First-principles data

With ωB97X-D3(BJ), we obtain for the silyl-transfer reaction AlH(CH3)2 + SiH4 → AlH(SiH3)(CH3) + CH4 in the gas phase an interatomic distance R(Al-Si) of the newly created bond in the first product of 2.44 Å, a Mayer's bond order for the new aluminum-silicon bond in the first-listed product of 0.92, an Al Hirshfeld charge (first product) of 0.47 e, a newly formed H–C bond distance in product 2 of 1.10 Å and a Mayer bond order (MBO) of the newly formed H–C bond in the second product of 1.00.

With ωB97X-D3(BJ), we obtain for gaseous Al(SiCl3)Cl2 (name: dichloro(trichlorosilyl)aluminium) an Al–Si interatomic distance of 2.410 Å, a distance from the aluminum centre to a ligand chlorine atom of 2.075 Å, a Cl–Al–Cl angle of 120 deg, a min ∠Cl-Al-Si of 119 deg and a maximum Cl-Al-Si angle of 121 deg.

With ωB97X-D3(BJ), we obtain for the gas-phase silylation AlH(CH3)2 + SiHCl3 → AlH(SiCl3)(CH3) + CH4 an interatomic distance R(Al-Si) of the newly created bond in the first product of 2.44 Å, a Mayer's bond order for the new aluminum-silicon bond in the first-listed product of 0.82, an Al Hirshfeld charge (first product) of 0.49 e, a newly formed H–C bond distance in product 2 of 1.10 Å and a Mayer bond order (MBO) of the newly formed H–C bond in the second product of 1.00.

With ωB97X-D3(BJ), we obtain for gaseous Al(SiH3)2 (name: bis(silyl)aluminium) a distance from the aluminum centre to a ligand silicon atom of 2.453 Å and a Si–Al–Si angle of 117 deg.